Computed values

HSE06 (with PBE's spin-orbit coupling added) predicts that orthorhombic Pb2OF2 (Pnma, No. 62) (gap: HSE06, wavelength: 589, thickness: 500) has a calculated difference between the minimum direct and fundamental band gaps including spin–orbit coupling of 0.00 eV. HSE06 (with PBE's spin-orbit coupling added) gives orthorhombic LaLuS3 (Cmcm, No. 63) (gap: HSE06, wavelength: 589, thickness: 500) a calculated difference between the minimum direct and fundamental band gaps including spin–orbit coupling of 0.50 eV. HSE06 (with PBE's spin-orbit coupling added) predicts that rhombohedral Sc3RhO6 (R-3, No. 148) (gap: HSE06, wavelength: 589, thickness: 500) has a calculated difference between the minimum direct and fundamental band gaps including spin–orbit coupling of 0.00 eV. HSE06 (with PBE's spin-orbit coupling added) predicts that rhombohedral IrTe6Cl3 (R-3c, No. 167) (gap: HSE06, wavelength: 589, thickness: 500) has a calculated difference between the minimum direct and fundamental band gaps including spin–orbit coupling of 0.22 eV.